Simulation summary

At the DD-PBE0 on HSE06 geometries level, a vacancy of In in bixbyite In2O3 (Ia-3) (charge +2, spin 3/2, on the In site with 6 O at a mean 2.19 Å, about C2 symmetry, nucleus: O with 1 O at 1.31 Å and 1 In at 2.47 Å, 3.51 Å from the atom with the most spin, mean of 2 alike) (remark: a lower, rearranged state exists; the state is in doubt; the ground state is unsure) shows an isotropic ¹⁷O hyperfine coupling a of -15.2 MHz, an axial ¹⁷O hyperfine coupling b (A∥ = a + 2b) of -27.9 MHz and a net spin on the atom (in its Voronoi cell) of 0.479 electrons.
At the ωB97M-V/SMD//B3LYP-D4 with 12 explicit outer waters plus a DLPNO-CCSD(T) correction found without them level, the complexation of aqueous Sn(OH)4(H2O)2 by C2H5NO2 to form Sn(C2H4NO2)(OH)3(H2O) plus 2 H2O (ligand, in any protonation state: glycinate) (remark: not checked against measurements, and ωB97M-V/SMD's mean absolute error on binding constants is 1.8 log units) shows a log10 of the equilibrium constant at 25 °C of 4.6.
At the rev-vdW-DF2 level, the vanadium chloride VCl5 (P-1) (remark: has imaginary modes) shows a volume of 23.9 Å³ per atom.
According to HSE06, the niobium germanide Nb5Ge3 (I4/mcm) (r2SCAN structure) has a product ρλ of resistivity and mean free path (constant mean free path, along a) of 22.5 ×10⁻¹⁶ Ω m², a product ρλ of resistivity and mean free path (constant mean free path, along c) of 31.2 ×10⁻¹⁶ Ω m² and a product ρλ of resistivity and mean free path (constant mean free path, from the conductivity's mean over directions) of 24.8 ×10⁻¹⁶ Ω m².
According to r2SCAN, a Ga atom (bonded to 4 O; 2.68 Å from the defect) at an O vacancy holding one H (charge +1; as H on metal; the missing O was bonded to 1 In and 3 Ga; nearest metals Ga at 1.8 Å, In at 2.0 Å, Ga at 2.5 Å, Ga at 2.7 Å and Ga at 3.0 Å) in amorphous In-Ga oxide (In:Ga = 1:1) (remark: such values missed their lab check; a learned potential made the glass) has a quadrupole coupling C_Q of ⁷¹Ga of 18.7 MHz and a field-gradient asymmetry η of 0.61.
At the LC-ωPBE + transition-state theory with a kT/h prefactor level, a Si dangling bond (two O neighbors and one Si neighbor) near the interface between SiO2 and Si0.75Ge0.25(110) pseudomorphically strained to Si (1.4 Å into the amorphous SiO2 from interface 1, total charge 0, reaction: Si• + HCl → Si-Cl + H) (remark: one path at one site in one model; not checked against measurements) shows a log10 of the zero-point-corrected forward rate per second (at 125 °C) of 3.7, a log10 of the zero-point-corrected forward rate per second (at 400 °C) of 7.7, a log10 of the zero-point-corrected reverse rate per second (at 125 °C) of -1.2 and a log10 of the zero-point-corrected reverse rate per second (at 400 °C) of 4.8.
According to ωB97X-D3(BJ), gaseous MoCpMe(CO)3⁻ (doublet, rearranged, anion of: tricarbonyl(cyclopentadienyl)(methyl)molybdenum) has a shortest Mo-C distance of 1.916 Å.
At the LDA level, gadolinium- and scandium-doped Pca2_1 Hf0.5Zr0.5O2 with the two dopants on 3.12% and 3.12% of the cation sites respectively and 1.56% of the O sites vacant for charge compensation (stress-free, one quasi-random Hf15Zr15GdScO63 cell, lowest unconstrained path found for polarization reversal in 32 formula units) (remark: not checked against measurements) shows a switching barrier of 31.2 meV per formula unit.
According to r2SCAN on r2SCAN+rVV10 geometries, a C atom (in a molecule with no bond to the surface; bonded to 2 C and S) of intact adsorbed PhSH on am-SiO2 with a surface concentration of 4.1 Si-CH3 moieties per nm² (coverage 0.69 per nm²) (remark: one small patch, and a learned potential made the glass) has a Bader charge of C (ground state) of -0.27 e, a Bader charge of C (with the core hole, counting its charge) of -1.26 e and an adsorbate's gain of Bader electrons with the core hole (which overstates the charge transfer) of 0.07.
According to harmonic transition-state theory on optB88-vdW//rev-vdW-DF2, the elementary step MoO2Br2* + * → MoO2Br* + Br* on Mo(111) (remark: the same calculation in rev-vdW-DF2 missed its lab check on barriers; the barrier may be too low, as DFT didn't follow the whole path; it probably has a faster way to split) has a log10 of the forward rate constant in s⁻¹ (200 °C) of 11.8, a log10 of the forward rate constant in s⁻¹ (300 °C) of 11.9, a log10 of the forward rate constant in s⁻¹ (400 °C) of 12.0, a log10 of the backward rate constant in s⁻¹ (300 °C, per site at unit coverages) of 6.0 and a log10 of the reaction probability per collision from the gas (300 °C) of 0.0.
At the scalar-relativistic MP2 level, the manganese–cadmium neutral-atom pair in isolation (lowest electronic state found, relative to the separate atoms) (remark: not checked against measurements) shows an interaction energy (2.4 Å apart) of 0.782 eV, an interaction energy (2.6 Å apart) of 0.324 eV, an interaction energy (2.8 Å apart) of 0.104 eV and an interaction energy (3 Å apart) of 0.011 eV.
At the ωB97M-V/SMD//B3LYP-D4 with 12 explicit outer waters level, the aqueous [RuF4(H2O)2]²⁻ ion (octahedral, singlet) shows a total intrinsic atomic orbital charge on the outer waters of -0.54 e.